[dielectric-dependent r²SCAN hybrid on r²SCAN geometries] Si (Fd-3m), perfect screw dislocation, Burgers vector 1/2⟨110⟩, line along ⟨110⟩, core structure: shuffle set, in the middle of a six-membered ring, dipole array with cores 19 Å apart (remark: the same calculation in HSE06 missed its lab check): energy of the highest occupied state above the bulk valence band maximum, for a bulk band gap of 1.14 eV = 0.26 eV, E_LUMO − E_VBM(bulk) (bulk Eg = 1.14 eV) = 0.82 eV
[PBEsol + Boltzmann transport with electron-phonon scattering] half-Heusler MgNiBi (F-43m) (remark: the same calculation in r2SCAN missed its lab check): intrinsic (phonon-limited) resistivity ρ at 295 K = 9.68 μΩ cm, λ_mfp at 295 K, from ρλ/ρe-ph = 11.6 nm
[DFT (r2SCAN)] a-InGaZnO₄ cooled at a rate of 3 × 10¹² K/s, O atom (bonded to 1 Ga and 2 Zn; 3.12 Å from the defect) at an O vacancy holding one H (charge +1; as H on metal; the missing O was bonded to 1 In and 2 Ga; nearest metals Ga at 1.5 Å, Ga at 2.0 Å, In at 2.5 Å, In at 3.2 Å and Ga at 3.6 Å) (remark: such values missed their lab check; a learned potential made the glass; includes a lasting rearrangement of the glass): C_Q(¹⁷O) = 4.71 MHz, quadrupolar asymmetry = 0.31
[B2GP-PLYP-D3(BJ)//ωB97X-D3(BJ)] gas-phase dissociative ionization e⁻ + 2-C5F8 → CF3CCCF2CF2⁺ + F + 2 e⁻, parent molecule: octafluoro-2-pentyne (remark: this method's mean absolute error is over its lab check's limit): reaction threshold energy from thermochemistry at 0 K = 14.18 eV
[DFT-PBEsol] β-Si₃N₄(0001) covered with NH₂ (6.0 nm⁻²) and NH (6.0 nm⁻²), band of the symmetric N-H stretch of weakly hydrogen-bonded NH2 bonded to Si (3 modes per cell) at the reacting site before the step N-H* + Si(nPr)Cl3 → N-Si(nPr)Cl2* + HCl, in-plane cell area of 1.5 nm² (remark: not checked against measurements): IR intensity per cell from the dynamic dipole normal to the surface = 6.2 km/mol
[rev-vdW-DF2] Rh(111) with adsorbed RhO: shortest Rh(adsorbate)–Rh(surface) bond length = 2.44 Å, d_min(O–Rh), adsorbate O to surface Rh = 1.99 Å, intramolecular Rh–O bond length of the adsorbed species = 1.97 Å
[LC-ωPBE-D3(BJ)/SMD//B3LYP-D4] aqueous-phase acidic hydrolysis of the silicon–nitrogen bond by H₃O⁺ in silicon nitride modeled as the Si(NH₂)₃-N(SiH₃)₂ cluster, 1 M etchant, 3 more waters treated explicitly, associative channel (remark: this method missed its lab check; probably overstates the barrier, as another protonated group would leave first; ωB97M-V's Si-N barriers are far below those from measured etch rates): Δ‡G at 25 °C (greatest increase from the reactants or any preceding local minimum) = 74.6 kJ/mol, lg(k/s⁻¹) per bond from Eyring theory at 25 °C and c(etchant) = 1 mol/L = -0.3
[HSE06 (partly with r²SCAN force constants) + T-matrix and Boltzmann transport] MgO (Fm-3m), As on O's site, charge +1, 2 unpaired electrons, no free-carrier scattering, 1e20 defects/cm³ (remark: the same calculation in r2SCAN missed its lab check on dopants that give free carriers; the defect's scattering is probably a little low; leaves out scattering by the defect's spin or reorientation): average rate of phonon scattering by defects at 2 THz = 2.1 ns⁻¹, average rate of phonon scattering by defects at 3 THz = 16 ns⁻¹, average rate of phonon scattering by defects at 4 THz = 160 ns⁻¹, average rate of phonon scattering by defects at 6 THz = 230 ns⁻¹, average rate of phonon scattering by defects at 8 THz = 210 ns⁻¹, average rate of phonon scattering by defects at 12 THz = 270 ns⁻¹